Computed values

Task: estimate the HSEsol result for YIn3Al8Sb12 (P1).
Answer: calculated band gap 1.65 eV

Q: What does DFT-HSE06 give for InOF (Fddd)?
A: The calculated band gap is 3.11 eV.

Task: estimate the DFT-HSE06 result for YMoN2 (Pnma).
Answer: calculated band gap 0.00 eV

Q: What does DD-RSH-CAM with spin-orbit coupling give for Li4Sn3O8 (R-3m)?
A: The calculated band gap is 6.17 eV.